DFT results

alpha-quartz O2Si (space group P3221), H in an interstitial position (H_i), overall spin moment 1 μB when the defect charge is 0, 0 μB when it is -1 by HISS (remark: one charge is never the lowest (negative U); one vibration describes it poorly; such values missed their lab check) → Huang Rhys factor (charge 0, from the geometry of charge -1) 79, effective phonon energy (charge 0, along the 0/-1 configuration coordinate) 33 meV, Huang Rhys factor (charge -1, from the geometry of charge 0) 43, effective phonon energy (charge -1, along the 0/-1 configuration coordinate) 61 meV, emission width at 0 K (hole capture at charge -1) 0.76 eV
monoclinic HfO2, Hg at the Hf position (HgHf), overall spin moment 0 μB when the defect charge is 0, 1 μB when it is -1 by r2SCAN (remark: a lower electronic state was found; one vibration describes it poorly; such values missed their lab check) → Huang Rhys factor (charge 0, from the geometry of charge -1) 5.9, effective phonon energy (charge 0, along the 0/-1 configuration coordinate) 63 meV, Huang Rhys factor (charge -1, from the geometry of charge 0) 130, effective phonon energy (charge -1, along the 0/-1 configuration coordinate) 31 meV